Computed values

crystal; case; functional; remark; energy relative to AbA BaB stacking [meV per unit cell]; interlayer spacing between the facing atomic planes [Å]; interlayer shear mode of rigid layers [cm-1]; interlayer breathing mode of rigid layers [cm-1]
bilayer of H-WSeTe (Se-W-Te from the bottom) on H-WSeTe (Te-W-Se from the bottom) in AbA CbC stacking; sites labeled bottom to top, uppercase for anions and lowercase for cations; r²SCAN+rVV10; not checked against measurements; 14.62; 3.243; 11.5; 22.2